With r2SCAN, we obtain for Y2Pt2Zn [Immm] a V_zz(Y) of -3.65 ×10²¹ V/m², a (V_xx − V_yy)/V_zz at the Y site of 0.94, a V_zz(Zn) of 9.97 ×10²¹ V/m², a (V_xx − V_yy)/V_zz at the Zn site of 0.57, an absolute value of eQV_zz/h at the zinc nucleus of 29.4 MHz and a highest Zn NQR frequency of 8.35 MHz. With r2SCAN, we obtain for orthorhombic CoMnB₂ [Pmn2₁, no. 31] a V_zz(Mn) of -3.43 ×10²¹ V/m², a (V_xx − V_yy)/V_zz at the Mn site of 0.78, an absolute value of eQV_zz/h at the manganese nucleus of 27.4 MHz, a highest Mn NQR frequency of 7.51 MHz, a V_zz(Co) of 3.03 ×10²¹ V/m² and a (V_xx − V_yy)/V_zz at the Co site of 0.47. With r2SCAN+U, we obtain for monoclinic PuCa₂K₃O₆ [C2/m, no. 12] a V_zz(Ca) of 2.94 ×10²¹ V/m², a (V_xx − V_yy)/V_zz at the Ca site of 0.04, an absolute value of eQV_zz/h at the calcium nucleus of 2.90 MHz and a highest Ca NQR frequency of 0.621 MHz. Calculations on cubic NpCaF₆ [Fm-3m, no. 225] with r2SCAN+U yield a V_zz(Ca) of 0.00 ×10²¹ V/m², a V_zz(Np) of 0.00 ×10²¹ V/m², a V_zz(F) of 4.61 ×10²¹ V/m² and a (V_xx − V_yy)/V_zz at the F site of 0.00. With r2SCAN, we obtain for tetragonal Pd₂SrP₂ [I4/mmm, no. 139] a V_zz(Sr) of -1.01 ×10²¹ V/m², a (V_xx − V_yy)/V_zz at the Sr site of 0.00, an absolute value of eQV_zz/h at the strontium nucleus of 7.45 MHz, a highest Sr NQR frequency of 1.24 MHz, a V_zz(P) of 5.23 ×10²¹ V/m² and a (V_xx − V_yy)/V_zz at the P site of 0.00. Calculations on Rb2MgU2Te6 [C2/m] with r2SCAN+rVV10 yield a V_zz(Rb) of -3.46 ×10²¹ V/m², a (V_xx − V_yy)/V_zz at the Rb site of 0.02, an absolute value of eQV_zz/h at the rubidium nucleus of 11.2 MHz, a highest Rb NQR frequency of 5.59 MHz, a V_zz(Mg) of -0.153 ×10²¹ V/m² and a (V_xx − V_yy)/V_zz at the Mg site of 0.94. Calculations on tetragonal Al₅NiMnHf [I4mm, no. 107] with r2SCAN yield a V_zz(Hf) of -1.67 ×10²¹ V/m², a (V_xx − V_yy)/V_zz at the Hf site of 0.00, an absolute value of eQV_zz/h at the hafnium nucleus of 136 MHz, a highest Hf NQR frequency of 29.2 MHz, a V_zz(Mn) of -1.44 ×10²¹ V/m² and a (V_xx − V_yy)/V_zz at the Mn site of 0.00. With r2SCAN+rVV10, we obtain for Hg3ZrSe2Br6 [P-3m1] a V_zz(Zr) of 0.62 ×10²¹ V/m², a (V_xx − V_yy)/V_zz at the Zr site of 0.00, an absolute value of eQV_zz/h at the zirconium nucleus of 2.66 MHz, a highest Zr NQR frequency of 0.798 MHz, a V_zz(Se) of -13.4 ×10²¹ V/m² and a (V_xx − V_yy)/V_zz at the Se site of 0.00.